DFT results

formula & space group & system & functional & result \\
\hline
FeCoB2 & P21/m & -0.8% biaxial strain in the (001) plane & PET-OMat-S (machine-learned potential) & volume 7.8 Å³ per atom \\
Zr2GeSiO8 & Pmmm, no. 47 & - & PBE & energy of formation -2.50 eV per atom \\
ZrHf2S6 & C2/m, no. 12 & (001) in-plane biaxial strain of +1%, no out-of-plane cell relaxation & PET-OMAD-S+D3(BJ) (machine-learned potential) & energy relative to the unstrained cell 2.015 meV/atom; mean in-plane stress, positive in tension 1.596 GPa \\
Ti2ZrN3 & Immm, no. 71 & -3% [010] uniaxial strain, lateral dimensions fixed & PET-MAD-S 1.6 (machine-learned potential) & energy relative to the unstrained cell 17.57 meV/atom; uniaxial stress, positive in tension -18.70 GPa \\